Ga1 N1, Ca_Ga center, spin magnetic moments of 1 and 0 μB in charge states 0 and -1, respectively by HISS (remark: such values missed their lab check) -> relaxation energy (charge 0, from the geometry of charge -1) 0.69 eV, Huang Rhys factor (charge 0, from the geometry of charge -1) 18, effective phonon energy (charge 0, along the 0/-1 configuration coordinate) 34 meV, relaxation energy (charge -1, from the geometry of charge 0) 0.76 eV, Huang Rhys factor (charge -1, from the geometry of charge 0) 18, effective phonon energy (charge -1, along the 0/-1 configuration coordinate) 37 meV
Si, V_Si-C_Si associate, spin magnetic moments of 1 and 0 μB in charge states +1 and 0, respectively by HISS (remark: the spin is unsure; may be a broken-symmetry spin state; such values missed their lab check) -> relaxation energy (charge +1, from the geometry of charge 0) 0.21 eV, Huang Rhys factor (charge +1, from the geometry of charge 0) 15, effective phonon energy (charge +1, along the +1/0 configuration coordinate) 14 meV, relaxation energy (charge 0, from the geometry of charge +1) 0.13 eV, Huang Rhys factor (charge 0, from the geometry of charge +1) 9.1, effective phonon energy (charge 0, along the +1/0 configuration coordinate) 15 meV
monoclinic HfO₂ (space group P2₁/c, #14), P_O center, O sublattice position coordinated by 3 Hf atoms, mean separation 2.08 Å, total spin magnetization 0 μB (charge state +5), 1 μB (charge state +4), metastable state of the +4 defect by r²SCAN (remark: it has rearranged away from the named sites; one charge is never the lowest (negative U); such values missed their lab check) -> relaxation energy (charge +5, from the geometry of charge +4) 2.23 eV, Huang Rhys factor (charge +5, from the geometry of charge +4) 43, effective phonon energy (charge +5, along the +5/+4 configuration coordinate) 49 meV, relaxation energy (charge +4, from the geometry of charge +5) 1.33 eV, Huang Rhys factor (charge +4, from the geometry of charge +5) 45, effective phonon energy (charge +4, along the +5/+4 configuration coordinate) 25 meV
alpha-quartz SiO2 (space group P3221), Re on Si's site, net spin 4 μB at charge -1 and 3 μB at charge -2, in a metastable form at charge -1 by r²SCAN (remark: a lower electronic state was found; from an extrapolated curve; such values missed their lab check) -> relaxation energy (charge -2, from the geometry of charge -1) 2.66 eV
4H-SiC (space group P63mc), S on Si's site, on the quasi-cubic site of Si, net spin 1 μB at charge +1 and 0 μB at charge 0 by DD-r2SCAN (remark: the same atoms are lower as another defect; such values missed their lab check) -> relaxation energy (charge +1, from the geometry of charge 0) 0.45 eV, Huang Rhys factor (charge +1, from the geometry of charge 0) 6.8, effective phonon energy (charge +1, along the +1/0 configuration coordinate) 60 meV, relaxation energy (charge 0, from the geometry of charge +1) 0.43 eV, Huang Rhys factor (charge 0, from the geometry of charge +1) 6.4, effective phonon energy (charge 0, along the +1/0 configuration coordinate) 61 meV
InGaZnO4 (space group P2/m), Ga on Zn's site next to a vacancy of O, with its cations ordered, on the O site with 3 In + 1 Zn neighbours at a mean 2.12 Å, net spin 0 μB at charge +3 and 1 μB at charge +2 by HISS (remark: one charge is never the lowest (negative U); the pair isn't bound at some charges; from an extrapolated curve; such values missed their lab check) -> relaxation energy (charge +2, from the geometry of charge +3) 0.89 eV, Huang Rhys factor (charge +2, from the geometry of charge +3) 33
β-Si₃N₄ (space group P6₃/m, #176), S_N center, nitrogen site having 3 silicon neighbours, mean distance 1.73 Å, excess of spin-up over spin-down worth 1 μB at charge 0 and 0 μB at charge -1 by HISS (remark: one charge is never the lowest (negative U); such values missed their lab check) -> relaxation energy (charge 0, from the geometry of charge -1) 1.36 eV, Huang Rhys factor (charge 0, from the geometry of charge -1) 29, effective phonon energy (charge 0, along the 0/-1 configuration coordinate) 43 meV, relaxation energy (charge -1, from the geometry of charge 0) 1.47 eV, Huang Rhys factor (charge -1, from the geometry of charge 0) 28, effective phonon energy (charge -1, along the 0/-1 configuration coordinate) 48 meV